Simulation summary

Neutral interstitial oxygen (O_i) in Y3O [No. 182] (24-atom cell, Y-rich) was studied in r²SCAN+SOC, where its defect formation energy equals -0.09 eV.